Computed values

Crystal & Space group & Functional & Refraction index & Δn \\
\hline
Be2 Li2 O3 & C2/m & PBEsol, of the electrons alone & 1.694 & 0.099 \\